1. reaction Rh(acac)(cod)* + H* → Rh(cod)* + Hacac* on Rh(211), Hacac: acetylacetone (enol), acac: acetylacetonate, cod: 1,5-cyclooctadiene: RPBE//rev-vdW-DF2 (remark: a lower path, on which other bonds change too, may exist; the barrier may be far too high, as the path may not begin at the reactant's lowest pose; only an estimate, as no saddle converged) activation barrier from reactants adsorbed at infinite separation 0.72 eV
2. the reaction Ir(cod)(Cp)* + O* → Ir(Cp)* + cyclo[CH(O)CH2CH2CHCHCH2CH2CH]* on Ir(211), cod: 1,5-cyclooctadiene: rev-vdW-DF2 (remark: this method missed its lab check; an adsorbate's ring lies on the surface, and has nearly left its metal; the saddle is only one stage's, and another may be higher; the barrier may be far too high, as the path may not begin at the reactant's lowest pose; DFT didn't follow the whole path) activation barrier from reactants adsorbed at infinite separation 3.38 eV
3. reaction Mo(CH2CHCH2)Cp(CO)2* + O* → MoCp(CO)2* + CH2CH(CH2)O* on Mo(321) precovered with 10.8 O per nm², 1.67 nm² cell: r²SCAN+rVV10//rev-vdW-DF2 (remark: the same calculation in rev-vdW-DF2 missed its lab check on clean surfaces' barriers; an adsorbed state may be short-lived; it may split as it lands; the barrier may be far too high, as the path may not begin at the reactant's lowest pose; the surface itself rearranges; the program warned about an electronic state; the layer rearranges into a higher form than its reference, and a lower one may exist; the path's real top is probably higher; only an estimate, as no saddle converged; further bonds break past the saddle) activation barrier from reactants adsorbed at infinite separation 4.65 eV